Simulation summary

BaEr2ZnO5 in Pnma, orthorhombic by r²SCAN => electron occupation of the 5p subshell per barium atom 5.9, occupied Ba 5p band centre relative to the VBM -11.35 eV, electron occupation of the 5d subshell per erbium atom 1.3, occupied Er 5d band centre relative to the VBM -2.97 eV, electron occupation of the 3d subshell per zinc atom 9.9, occupied Zn 3d band centre relative to the VBM -5.15 eV
Th2In in I4/mcm by r²SCAN => electron occupation of the 6d subshell per thorium atom 2.9, occupied Th 6d band centre relative to EF -1.25 eV, electron occupation of the 5f subshell per thorium atom 0.3, occupied Th 5f band centre relative to EF -0.83 eV, electron occupation of the 5s subshell per indium atom 1.1, occupied In 5s band centre relative to EF -5.63 eV
KPbCrCl6 in P312 by r2SCAN+U+rVV10 => electron occupation of the 3p subshell per potassium atom 6.0, occupied K 3p band centre relative to the VBM -11.84 eV, electron occupation of the 6s subshell per lead atom 2.0, occupied Pb 6s band centre relative to the VBM -5.80 eV, electron occupation of the 6p subshell per lead atom 1.2, electron occupation of the 3d subshell per chromium atom 4.4
IrZn2 in Pnma by r²SCAN => electron occupation of the 5d subshell per iridium atom 8.6, occupied Ir 5d band centre relative to EF -2.31 eV, electron occupation of the 3d subshell per zinc atom 10, occupied Zn 3d band centre relative to EF -7.16 eV
Hf6MoFe5 in Cmmm, orthorhombic by r²SCAN => electron occupation of the 5d subshell per hafnium atom 3.1, occupied Hf 5d band centre relative to EF -2.12 eV, electron occupation of the 4d subshell per molybdenum atom 5.6, occupied Mo 4d band centre relative to EF -1.61 eV, electron occupation of the 3d subshell per iron atom 6.9, occupied Fe 3d band centre relative to EF -1.57 eV
TaNb4W4 in I4/mmm, tetragonal by r²SCAN => electron occupation of the 5d subshell per tantalum atom 3.9, occupied Ta 5d band centre relative to EF -2.18 eV, electron occupation of the 4d subshell per niobium atom 4.3, occupied Nb 4d band centre relative to EF -1.95 eV, electron occupation of the 5d subshell per tungsten atom 4.9, occupied W 5d band centre relative to EF -2.14 eV
NaDyS2 in R-3m by r²SCAN => electron occupation of the 5d subshell per dysprosium atom 1.8, electron occupation of the 3p subshell per sulfur atom 4.9, occupied S 3p band centre relative to the VBM -1.54 eV
Fe2CoRuSb8 in P2/m by r²SCAN => electron occupation of the 5s subshell per antimony atom 1.7, occupied Sb 5s band centre relative to EF -9.45 eV, electron occupation of the 5p subshell per antimony atom 3.3, occupied Sb 5p band centre relative to EF -3.31 eV
In3AlTe4 in Pmn21 by r2SCAN+rVV10 => electron occupation of the 5s subshell per indium atom 1.6, occupied In 5s band centre relative to EF -4.28 eV, electron occupation of the 5p subshell per indium atom 1.4, electron occupation of the 3p subshell per aluminum atom 1.8, electron occupation of the 5s subshell per tellurium atom 1.7, occupied Te 5s band centre relative to EF -11.58 eV
CaLaIrCu in Amm2 by r²SCAN => electron occupation of the 3d subshell per copper atom 9.8, occupied Cu 3d band centre relative to EF -3.17 eV
Hf4Rh3Zn in I4/mmm, tetragonal by r²SCAN => electron occupation of the 5d subshell per hafnium atom 3.0, occupied Hf 5d band centre relative to EF -2.86 eV, electron occupation of the 4d subshell per rhodium atom 8.3, occupied Rh 4d band centre relative to EF -3.31 eV, electron occupation of the 3d subshell per zinc atom 9.9, occupied Zn 3d band centre relative to EF -7.73 eV
YScRh2 in Fm-3m, cubic by r²SCAN => electron occupation of the 4d subshell per yttrium atom 2.1, occupied Y 4d band centre relative to EF -2.82 eV, electron occupation of the 3d subshell per scandium atom 1.7, occupied Sc 3d band centre relative to EF -2.48 eV, electron occupation of the 4d subshell per rhodium atom 8.4, occupied Rh 4d band centre relative to EF -2.71 eV
La3Co2Cu4 in C2/m, monoclinic by r²SCAN => electron occupation of the 3d subshell per copper atom 9.7, occupied Cu 3d band centre relative to EF -3.25 eV
Mg2Te3O8 in C2/c, monoclinic by r²SCAN => electron occupation of the 5s subshell per tellurium atom 1.4, occupied Te 5s band centre relative to the VBM -8.11 eV, electron occupation of the 5p subshell per tellurium atom 1.9, occupied Te 5p band centre relative to the VBM -4.11 eV, electron occupation of the 2p subshell per oxygen atom 5.1, occupied O 2p band centre relative to the VBM -2.62 eV
Fe3(BO3)F3 in P6_3/m, hexagonal by r2SCAN+U => electron occupation of the 2p subshell per fluorine atom 5.7, occupied F 2p band centre relative to the VBM -5.48 eV
Ca4GdO(BO3)3 in Cm, monoclinic by r²SCAN => electron occupation of the 5d subshell per gadolinium atom 1.2, occupied Gd 5d band centre relative to the VBM -2.30 eV, electron occupation of the 4f subshell per gadolinium atom 7.1, occupied Gd 4f band centre relative to the VBM -2.12 eV, electron occupation of the 2p subshell per boron atom 1.1, occupied B 2p band centre relative to the VBM -4.14 eV